crystal, space group, theory, density of states within about 0.4 eV of the Fermi energy [states/eV per atom]
Y5SiSe5, P-1, HISS, 0.185
AsCu₃S₄, "P-43m, No. 215", optPBE-vdW, 0.491